Simulation summary

Compound, Space group, System, Method, Result
LaPdZn2Si, I4mm, -, r2SCAN meta-GGA, ρ(300 K) 17.8 uOhm cm
AlB4N5, I-4, -, r2SCAN meta-GGA, volume 6.7 Å³ per atom
VP2, C2/m, -1.6% uniaxial strain along [001], DFT (PBEsol), density of electronic states g(E) within roughly 0.2 eV on either side of the Fermi level 0.147 states/eV per atom; E_strained − E_unstrained 3.532 meV atom⁻¹; stress along the uniaxial loading direction (positive for tension) -5.446 GPa
HfMoGe, Pnma, "+4.5% biaxial strain in the (100) plane, other dimensions held", AM05, density of electronic states g(E) within roughly 0.4 eV on either side of the Fermi level 0.544 states/eV per atom